First-principles data

At the transition-state theory on r2SCAN+rVV10 level, the reaction OH* + aniline → NHPh* + H2O on α-cristobalite SiO2(101) surface with a single-silanol density of 4.9 nm⁻² (1.63 nm² surface unit cell, gas-phase pressure of 10 Pa) (remark: this method missed its lab check on sticking probabilities) shows a Arrhenius activation energy of the reaction from the adsorbed state (250 °C) of 1.63 eV, a log10 of the prefactor of the reaction from the adsorbed state in s⁻¹ (250 °C) of 11.7, a log10 of the rate constant of the reaction from the adsorbed state in s⁻¹ (250 °C) of -4.0, a log10 of the reverse rate constant in s⁻¹ (250 °C) of 5.0 and a log10 of the reaction probability per collision (250 °C) of -14.3.

At the transition-state theory on r2SCAN+rVV10 level, the reaction N-H* + AlCl3 → N-AlCl2* + HCl on a-Si3N4 with 4.3 NH2/nm² and 4.3 NH/nm² (1.16 nm² surface unit cell, gas-phase pressure of 10 Pa) (remark: this method missed its lab check on sticking probabilities; its edge-sharing tetrahedra may be unusually reactive; one patch of a glass that a learned potential made; the slab has a lower form) shows a Arrhenius activation energy of the reaction from the adsorbed state (250 °C) of 1.11 eV, a log10 of the prefactor of the reaction from the adsorbed state in s⁻¹ (250 °C) of 12.4, a log10 of the rate constant of the reaction from the adsorbed state in s⁻¹ (250 °C) of 1.6 and a log10 of the reaction probability per collision (250 °C) of 0.0.

At the transition-state theory on rev-vdW-DF2//r2SCAN+rVV10 level, the reaction [C2H3O2]* + Mo(cht)(CO)3 → [C2H3O2]Mo(cht)(CO)2* + CO (Mo(cht)(CO)3 = tricarbonyl(cycloheptatriene)molybdenum) at a full inhibitor layer of acetic acid (bound by AcOH → C2H3O2* + ½ H2; 7.4 per nm²) on clean W(110) surface (1.48 nm² surface unit cell, gas-phase pressure of 10 Pa) (remark: not checked against measurements; an unconfirmed saddle; with estimated vibrations) shows a Arrhenius activation energy of the reaction from the adsorbed state (250 °C) of 1.63 eV, a log10 of the rate constant of the reaction from the adsorbed state in s⁻¹ (250 °C) of -6.3, a log10 of the reverse rate constant in s⁻¹ (250 °C) of 9.4 and a log10 of the reaction probability per collision (250 °C) of -19.9.

According to transition-state theory on rev-vdW-DF2//r2SCAN+rVV10, the reaction O-H* + Si(nPr)(OMe)3 → O-Si(nPr)(OMe)2* + MeOH (Si(nPr)(OMe)3 = trimethoxy(propyl)silane) on amorphous HfO2 with 6.7 OH per 100 Å² of surface (1.19 nm² surface unit cell, gas-phase pressure of 10 Pa) (remark: this method missed its lab check on sticking probabilities; one patch of a glass that a learned potential made) has a Arrhenius activation energy of the reaction from the adsorbed state (250 °C) of 0.48 eV, a log10 of the rate constant of the reaction from the adsorbed state in s⁻¹ (250 °C) of 6.2 and a log10 of the reaction probability per collision (250 °C) of -4.1.

At the transition-state theory on optB88-vdW//r2SCAN+rVV10 level, the reaction Si(nBu)(OH)3 → C4H11O3Si* + H* (by O-H scission; Si(nBu)(OH)3 = butyltrihydroxysilane) on clean Cu(111) surface (0.88 nm² surface unit cell, gas-phase pressure of 10 Pa) (remark: r2SCAN+rVV10 missed its lab check on sticking probabilities; crowded by its periodic images) shows a Arrhenius activation energy of the reaction from the adsorbed state (250 °C) of 0.86 eV, a log10 of the rate constant of the reaction from the adsorbed state in s⁻¹ (250 °C) of 4.1, a log10 of the reverse rate constant in s⁻¹ (250 °C) of 3.5 and a log10 of the reaction probability per collision (250 °C) of -4.9.

According to transition-state theory on r2SCAN+rVV10, the reaction SiMe3(OMe) → C4H11OSi* + H* (by C-H scission, on the surface's metal atoms; SiMe3(OMe) = methoxytrimethylsilane) on TiN (100), bare (1.16 nm² surface unit cell, gas-phase pressure of 10 Pa) (remark: this method missed its lab check on sticking probabilities; with estimated vibrations) has a Arrhenius activation energy of the reaction from the adsorbed state (250 °C) of 1.40 eV, a log10 of the prefactor of the reaction from the adsorbed state in s⁻¹ (250 °C) of 12.5, a log10 of the rate constant of the reaction from the adsorbed state in s⁻¹ (250 °C) of -1.0, a log10 of the reverse rate constant in s⁻¹ (250 °C) of 1.4 and a log10 of the reaction probability per collision (250 °C) of -10.5.

According to transition-state theory on rev-vdW-DF2//r2SCAN+rVV10, the reaction [C2H5O]* + Mo(PhEt)2 → [C2H5O]Mo(PhEt)* + PhEt (Mo(PhEt)2 = bis(ethylbenzene)molybdenum) at a full inhibitor layer of ethanol (bound by EtOH + OH* → C2H5O* + H2O; 5.4 per nm²), less one molecule per cell, on amorphous Al2O3 with 7.2 OH per 100 Å² of surface (1.11 nm² surface unit cell, gas-phase pressure of 10 Pa) (remark: not checked against measurements; crowded by its periodic images; from a constrained structure, not a true saddle; one patch of a glass that a learned potential made; the slab has a lower form; the top may be a constrained point on the way into the layer; with estimated vibrations) has a Arrhenius activation energy of the reaction from the adsorbed state (250 °C) of 3.14 eV and a log10 of the rate constant of the reaction from the adsorbed state in s⁻¹ (250 °C) of -18.1.

At the transition-state theory on rev-vdW-DF2//r2SCAN+rVV10 level, the reaction EtSH → SEt* + H* (by S-H scission; EtSH = ethanethiol) on clean Ru(0001) surface (1.01 nm² surface unit cell, gas-phase pressure of 10 Pa) (remark: this method missed its lab check on sticking probabilities; with estimated vibrations) shows a Arrhenius activation energy of the reaction from the adsorbed state (250 °C) of 0.16 eV, a log10 of the rate constant of the reaction from the adsorbed state in s⁻¹ (250 °C) of 11.0, a log10 of the reverse rate constant in s⁻¹ (250 °C) of -2.1 and a log10 of the reaction probability per collision (250 °C) of 0.0.

According to transition-state theory on rev-vdW-DF2//r2SCAN+rVV10, the reaction [C4H9S]* + MoCl5 → Cl* + [C4H9S]MoCl4 at a full inhibitor layer of butanethiol (bound by BuSH + OH* → C4H9S* + H2O; 2.7 per nm²), less one molecule per cell, on amorphous TiO2 with 4.1 OH per nm² (1.46 nm² cell, gas at 10 Pa) (remark: not checked against measurements; from a constrained structure, not a true saddle; one patch of a glass that a learned potential made; the products lie above the transition state; with estimated vibrations) has a Arrhenius activation energy of the reaction from the adsorbed state (400 °C) of 0.39 eV, a log10 of the rate constant of the reaction from the adsorbed state in s⁻¹ (400 °C) of 10.3 and a log10 of the reaction probability per collision (400 °C) of 0.0.

At the transition-state theory on optB88-vdW//r2SCAN+rVV10 level, the reaction O-H* + Hf(MeCp)2Me2 → O-Hf(MeCp)2Me* + CH4 (Hf(MeCp)2Me2 = dimethylbis(methylcyclopentadienyl)hafnium) on amorphous Ta2O5 with 4.7 OH per nm² (1.27 nm² cell, gas at 10 Pa) (remark: r2SCAN+rVV10 missed its lab check on sticking probabilities; one patch of a glass that a learned potential made; the saddle covers only part of the step; the slab has a lower form) shows a Arrhenius activation energy of the reaction from the adsorbed state (250 °C) of 0.29 eV, a log10 of the rate constant of the reaction from the adsorbed state in s⁻¹ (250 °C) of 9.3, a log10 of the reverse rate constant in s⁻¹ (250 °C) of -10.2 and a log10 of the reaction probability per collision (250 °C) of 0.0.